{"formula": "bixbyite In2O3", "sg": "Ia-3", "case": "Ga on In's site next to Mg on In's site, charge 0, spin 1/2, on the In site with 6 O at a mean 2.18 Å and the In site with 6 O at a mean 2.19 Å, about C1 symmetry, nucleus: In with 6 O at 2.13 to 2.29 Å, 4.7 Å from the atom with the most spin", "xc": "HSE06 hybrid DFT", "remark": "a lower, rearranged state exists; the isotropic part lacks core polarization", "Fermi contact hyperfine parameter a of ¹¹⁵In [MHz]": -62.9, "axial hyperfine parameter b for indium-115 (with A∥ = a + 2b) [MHz]": 2.55}